First-principles data

[DFT (r2SCAN)] scandium mercury boride (Sc₁₁Hg₄B₂₀) in P-6m2: formation energy = -0.79 eV/atom
[DD-RSH-CAM] Cs3SnF5 in Ibam: theoretical band gap by DD-RSH-CAM = 4.79 eV
[DFT (PBEsol)] Hf-Ir-Ga compound HfIr₅Ga₂ in I4/mmm: formation energy = -0.58 eV/atom
[r²SCAN+rVV10] TiSeS in P6₃mc: formation energy = -1.27 eV/atom